According to WC, cubic Fe3CuN in Pm-3m, #221 has a mean density of states in a window of roughly ±0.2 eV centred on EF of 1.185 states/eV per atom, a near-EF spin polarization of -45.89 % and a largest on-site spin moment of 2.199 Bohr magnetons.

According to MS2, tetragonal RuCuAl3 in I4mm, #107 has a mean density of states in a window of roughly ±0.2 eV centred on EF of 0.208 states/eV per atom.

At the HISS level, hexagonal Pd2BiTe in P-6m2, #187 (+2.4% [1-100] uniaxial strain) shows a mean density of states in a window of roughly ±0.2 eV centred on EF of 0.359 states/eV per atom, a Fermi velocity averaged over the Fermi surface of 6.888 10⁵ m/s, a strain energy of 1.691 meV atom⁻¹ and a tension-positive uniaxial stress of 1.244 GPa.

According to vdW-DF-cx, tetragonal Co4Cu3 in I4/mmm, #139 has a mean density of states in a window of roughly ±0.2 eV centred on EF of 0.927 states/eV per atom, a near-EF spin polarization of -63.44 % and a largest on-site spin moment of 1.487 Bohr magnetons.

At the OFR2 level, tetragonal LiGa6Al in P4/mmm, #123 (P = 10 GPa) shows a mean density of states in a window of roughly ±0.2 eV centred on EF of 0.315 states/eV per atom.

According to DFT (PBEsol), tetragonal Ca2MgAg4Al3 in P-4m2, #115 has a mean density of states in a window of roughly ±0.2 eV centred on EF of 0.461 states/eV per atom.

At the HSEsol level, tetragonal TaW4Cr4 in I4/mmm, #139 (+2% (001) biaxial strain) shows a mean density of states in a window of roughly ±0.2 eV centred on EF of 0.380 states/eV per atom, a strain energy of 19.57 meV atom⁻¹ and an average in-plane normal stress (+ tensile, − compressive) of 11.10 GPa.

At the hybrid DFT (HSE06) level, PdPtSi2 in P4mm (+1% uniaxial strain along [100]) shows a mean density of states in a window of roughly ±0.2 eV centred on EF of 0.132 states/eV per atom, a strain energy of 0.159 meV atom⁻¹ and a tension-positive uniaxial stress of 0.465 GPa.

At the DFT (r2SCAN) level, monoclinic ScZrCoSi2 in C2/m, #12 shows a mean density of states in a window of roughly ±0.2 eV centred on EF of 0.502 states/eV per atom.

According to optB88-vdW, Pt3Ag2Cu2 in I4mm has a mean density of states in a window of roughly ±0.2 eV centred on EF of 0.636 states/eV per atom.

According to DFT (PBEsol), tetragonal Mg3LiCu2 in P4/mmm, #123 has a mean density of states in a window of roughly ±0.2 eV centred on EF of 0.350 states/eV per atom.

According to BLYP+SOC, monoclinic Co2PdNi3 in P2/m, #10 has a mean density of states in a window of roughly ±0.2 eV centred on EF of 1.147 states/eV per atom, a largest on-site spin moment of 1.722 Bohr magnetons and a magnitude of the largest atomic orbital magnetic moment of 0.078 Bohr magnetons.

At the HISS level, tetragonal Cd3NbAu4 in P4/mmm, #123 shows a mean density of states in a window of roughly ±0.2 eV centred on EF of 0.307 states/eV per atom.

According to SOGGA, tetragonal V3Cr2Al in P4/mmm, #123 has a mean density of states in a window of roughly ±0.2 eV centred on EF of 0.788 states/eV per atom.

According to LDA (VWN), PdAu6Sn in I4/mmm (on the lattice of PdAu6Ga) has a mean density of states in a window of roughly ±0.2 eV centred on EF of 0.249 states/eV per atom.

At the LDA (VWN) level, PdNi2In in P4/mmm shows a mean density of states in a window of roughly ±0.2 eV centred on EF of 1.171 states/eV per atom, a Fermi velocity averaged over the Fermi surface of 2.345 10⁵ m/s, a near-EF spin polarization of -23.58 % and a largest on-site spin moment of 0.182 Bohr magnetons.